Calculated properties

Task: estimate the optB88-vdW//r2SCAN+rVV10 result for the reaction N-H* + HfCl4 → N-HfCl3* + HCl on α-cristobalite SiO2(101) with 4.9 NH2 per nm² (1.63 nm² cell) (remark: r2SCAN+rVV10 missed its lab check on barriers; the slab has a lower form; the surface is metastable, as it has a lower form).
Answer: E_TS − E_IS, with the adsorbed state as initial state (IS) 1.21 eV and energy of the transition state with respect to the separated reactants -0.47 eV

Task: estimate the rev-vdW-DF2//r2SCAN+rVV10 result for the reaction SnH2* → Sn* + H2(g) (elimination from an adsorbed fragment; the group's H leaves with one of its own H atoms) bridging neighbouring atoms of two dimers in one row (Si and Si) on clean Si(001)-(2×1) apart from the reaction site (slab model with a 2.36 nm² lateral cell) (remark: not checked against measurements; a state with two lone dangling bonds may have a lower, spin-polarized form).
Answer: forward activation energy 1.30 eV and E_a,rev (from adsorbed products) 1.42 eV